Task: estimate the r²SCAN+rVV10 result for trigonal SrSb$_2$O$_6$ (10$\bar{1}$1) covered by fcc Ag (111).
Answer: d$_{min}$ (film–substrate) 2.24 Å and dipole-induced potential shift at the interface -0.880 eV

Q: What does r²SCAN+rVV10 give for tetragonal AgGaSe$_2$ (101) covered by bcc Cr (110)?
A: The d$_{min}$ (film–substrate) is 2.41 Å and the dipole-induced potential shift at the interface is -0.603 eV.

Task: estimate the r²SCAN+rVV10 result for P-421c Pd4Se(100) on Fd-3m Si(100), fit 3.
Answer: d$_{min}$ (film–substrate) 2.30 Å and dipole-induced potential shift at the interface 0.273 eV

Task: estimate the r²SCAN+rVV10 result for cubic CdSe (110) covered by α2-Ti$_3$Al (10$\bar{1}$0).
Answer: d$_{min}$ (film–substrate) 2.43 Å and dipole-induced potential shift at the interface -0.364 eV